Calculated properties

According to HSE, monoclinic ordered Rb0.2K0.8H (C2/m, monoclinic) has a calculated energy band gap of 4.32 eV.